Simulation summary

HSE06 predicts that the Ga$_\text{In}$–N$_\text{O}$ pair in bixbyite In$_{2}$O$_{3}$ (Ia$\bar{3}$, no. 206) (charge 0, spin 1/2, on the In site with 6 O at a mean 2.19 Å, about C1 symmetry, nucleus: N with 1 Ga at 2.00 Å and 3 In at 2.18 to 2.49 Å, part of the defect and with the most spin) has a site-projected net spin of p character (PAW sphere) of 0.533 electrons.
HSE06 gives the Mg$_\text{Hf}$–Ti$_\text{Hf}$ pair in monoclinic HfO$_{2}$ (P2$_{1}$/c, no. 14) (charge -1, spin 1/2, about C1 symmetry, nucleus: O with 2 Hf at 2.01 to 2.02 Å and 1 Mg at 2.09 Å, 2.7 Å from the atom with the most spin) (remark: this charge is never the stable one) a site-projected net spin of p character (PAW sphere) of 0.038 electrons.
HSE06 gives the B$_\text{Mg}$–Na$_\text{Mg}$ pair in B1 MgO (charge +1, spin 1/2, about C1 symmetry, nucleus: O with 6 Mg at 2.10 to 2.17 Å, 2.68 Å from the atom with the most spin) a site-projected net spin of p character (PAW sphere) of 0.117 electrons.
HSE06 gives the Ga$_\text{Al}$–Li$_\text{Al}$ pair in wurtzite AlN (charge -1, spin 1/2, about Cs symmetry, nucleus: Li with 4 N at 1.95 to 2.36 Å, part of the defect, 2.36 Å from the atom with the most spin) a site-projected net spin of p character (PAW sphere) of 0.001 electrons.
HSE06 predicts that the N$_\text{O}$–Y$_\text{Zr}$ pair in monoclinic ZrO$_{2}$ (P2$_{1}$/c, no. 14) (charge -1, spin 1/2, on the O site with 4 Zr at a mean 2.21 Å, about C1 symmetry, nucleus: N with 3 Zr at 2.17 to 2.25 Å and 1 Y at 2.46 Å, part of the defect and with the most spin) (remark: this charge is never the stable one) has a site-projected net spin of p character (PAW sphere) of 0.516 electrons.
HSE06 gives the Al$_\text{Zr}$–H$_\text{i}$ pair in ordered Hf$_{0.5}$Zr$_{0.5}$O$_{2}$ (Pc, no. 7) (polar orthorhombic phase, Hf and Zr in alternate (001) planes, charge +1, spin 1/2, about C1 symmetry, nucleus: O with 2 Zr at 2.09 to 2.21 Å, 1 Hf at 2.19 Å and 1 O at 2.28 Å, 2.28 Å from the atom with the most spin) (remark: a lower, rearranged state exists) a site-projected net spin of p character (PAW sphere) of 0.290 electrons.
HSE06 gives the B$_\text{Ga}$–Fe$_\text{Ga}$ pair in wurtzite GaN (P6$_{3}$mc, no. 186) (charge +1, spin 3, about C1 symmetry, nucleus: N with 3 Ga at 1.93 Å, 3.83 Å from the atom with the most spin) (remark: a state with opposed spins is lower; not HSE06's ground state) a site-projected net spin of p character (PAW sphere) of 0.527 electrons.
HSE06 predicts that the point defect Cu$_\text{Y}$ in bixbyite Y$_{2}$O$_{3}$ (charge -1, spin 1/2, on the Y site with 6 O at a mean 2.28 Å, about C1 symmetry, nucleus: O with 1 Cu at 2.07 Å and 3 Y at 2.28 to 2.37 Å, 2.07 Å from the atom with the most spin, mean of 2 alike) has a site-projected net spin of p character (PAW sphere) of 0.054 electrons.
HSE06 gives the point defect Sc$_\text{Ge}$ in rutile GeO$_{2}$ (P4$_{2}$/mnm, no. 136) (charge 0, spin 1/2, about Cs symmetry, nucleus: O with 3 Ge at 1.89 to 1.91 Å, 2.61 Å from the atom with the most spin, mean of 2 alike) a site-projected net spin of p character (PAW sphere) of 0.034 electrons.
HSE06 predicts that the F$_\text{O}$–Zn$_\text{Al}$ pair in corundum (Al$_{2}$O$_{3}$) (charge +1, spin 1/2, about C1 symmetry, nucleus: O with 3 Al at 1.91 to 2.00 Å, with the most spin) has a site-projected net spin of p character (PAW sphere) of 0.586 electrons.
HSE06 predicts that Si on Hf's site next to a vacancy of Hf in HfSiO4 (I41/amd) (charge -1, spin 1/2, about C1 symmetry, nucleus: O with 1 Si at 1.63 Å and 2 Hf at 2.11 to 2.32 Å, 2.78 Å from the atom with the most spin) has a site-projected net spin of p character (PAW sphere) of 0.023 electrons.
HSE06 gives O on N's site next to a vacancy of B in BN (F-43m) (charge -1, spin 1/2, about Cs symmetry, nucleus: N with 3 B at 1.51 to 1.52 Å, with the most spin) a site-projected net spin of p character (PAW sphere) of 0.449 electrons.